[r2SCAN+U] Ba2Mn2Fe7AlO16 (P2, #3): E_form = -2.12 eV/atom
[DFT-r2SCAN] Sc2Ga3N5 (P6_3mc, #186): E_form = -1.14 eV/atom
[DFT-r2SCAN] V2AuGe (C2/c): E_form = -0.06 eV/atom
[r2SCAN+U] TiV2O6 (Pmn21): E_form = -2.73 eV/atom
[DFT-r2SCAN] Ba3ScInN4 (P21/m): E_form = -0.85 eV/atom
[DFT-r2SCAN] La3RuPb (Pnma, #62): E_form = -0.60 eV/atom
[r2SCAN+rVV10] InSiPS2 (C222_1, #20): E_form = -0.53 eV/atom
[r2SCAN+U+rVV10] Mn2Sn2O5 (P-1, #2): E_form = -1.85 eV/atom